DFT results

DFT (r2SCAN) predicts that Al₂LaLu₅O₁₂ in Cm, no. 8 has an average nearest-neighbor distance at the 7-coordinate Lu site of 2.329 Å.
DFT (LDA) predicts that LuO₄Ta in Pc, no. 7 (remark: doubtful) has an average nearest-neighbor distance at the 7-coordinate Lu site of 2.232 Å.
DFT-PBE predicts that LuNbO4 in P21 has an average nearest-neighbor distance at the 7-coordinate Lu site of 2.280 Å.